DFT results

Compound; Space group; System; Functional; Average volume per atom [Å^3/atom]
NiMo2Si2; No. 12; uniaxial strain ∥ [001]: -1%; PET-OMat-S (machine-learned potential); 13.4
CdSnZn2Te4; No. 82; under biaxial strain of +0.75% in the (001) plane; HSE06; 34.5
MgPbSe2; I-42d; -; GGA-PBEsol; 31.8
InGa2BAs4; No. 115; -; MS1; 21.8